Calculated properties

crystal	theory	remark	thermochemical threshold energy at 0 K [eV]
gas-phase ion-pair formation e⁻ + SiMe2I → SiMeI⁺ + CH3⁻ + e⁻	B2GP-PLYP-D3(BJ)//ωB97X-D3(BJ)	not checked against measurements	10.62